Computed values

clean (110) facet of W, tetrakis(tert-butoxo)hafnium adsorbed on a full inhibitor layer of acetic acid (bound by AcOH → C2H3O2* + ½ H2; 7.4 per nm²), less one molecule per cell,, 1.48 nm² cell | r2SCAN+rVV10 (remark: not checked against measurements) | ΔE_ads for the molecularly adsorbed state (negative = stable): -0.64 eV
OH-terminated a-HfO₂ (6.7 groups/nm²) following O–H* + Ru(C5H4C2H5)2(g) → O–Ru(C5H4C2H5)* + C5H5C2H5(g), reaction Ru(EtCp)* + H2 → RuH(EtCp)* + H* (with that H on an atom that held the fragment), 1.19 nm² cell | r2SCAN+rVV10 (remark: not checked against measurements; one patch of a glass that a learned potential made; the reference surface relaxed to a lower form) | ΔE‡ relative to the separated reactants: 0.48 eV | ΔE_r for forming the adsorbed products from the non-interacting reactants: 0.44 eV
Al(N(CH₃)₂)3F* decomposition to Al(N(CH₃)₂)3* + F* on the Al termination of Al₃Ti(110) | RPBE//rev-vdW-DF2 (remark: this method puts whole depositions too far uphill) | ΔE_rxn (species adsorbed separately): -0.14 eV
cubic Cu [Fm3̄m, no. 225], kink in the {100}-microfaceted close-packed step (A step) on the (111) surface, unreconstructed, from the vicinal (659) surface with kinks 8.8 Å apart and terraces 8.3 Å wide | LDA on rescaled PBEsol geometries (remark: the same calculation in r2SCAN+rVV10 missed its lab check) | kink formation energy E_k: 153 meV | average thermal kink spacing estimated at 25 °C for non-interacting kinks: 49 nm | average thermal kink spacing estimated at 200 °C for non-interacting kinks: 5.7 nm | average thermal kink spacing estimated at 400 °C for non-interacting kinks: 2.0 nm
F on O's site in amorphous In-Ga oxide (In:Ga = 2:1), at an O site originally bonded to Ga at 1.87 Å, Ga at 1.89 Å, In at 2.41 Å, In at 2.47 Å | r2SCAN meta-GGA (remark: a learned potential made the glass; not checked against measurements; one site in one model; in a larger cell the conduction band may take its electrons) | (+/-) transition level below the conduction band: -0.73 eV
boron ad-atom on a single freestanding sheet of 2H-phase WSe₂ | HSE06 hybrid DFT (remark: the same atoms are lower as another defect; a charge is only barely stable; such values missed their lab check) | (0/-) acceptor level above the valence band: 1.98 eV | (0/-) acceptor level below the conduction band: 0.09 eV | ε(0/-1) − E_vac: -3.49 eV
bare TiN(100) surface, full inhibitor layer of pyridine (bound by pyridine → C5H4N* + ½ H2), 1.78 nm² cell, 4.5 molecules per nm² | r2SCAN+rVV10 (remark: its electronic state is in doubt) | work function (WF): 2.48 eV
Al/Ni-terminated NiAl(110) with adsorbed CH₃ | r2SCAN+rVV10//rev-vdW-DF2 (remark: the same calculation in rev-vdW-DF2 missed its lab check on binding energies) | free energy of adsorption with harmonic vibrational contributions at 200 °C and 10 Pa: -0.46 eV | free energy of adsorption with harmonic vibrational contributions at 300 °C and 10 Pa: -0.22 eV | free energy of adsorption with harmonic vibrational contributions at 400 °C and 10 Pa: 0.02 eV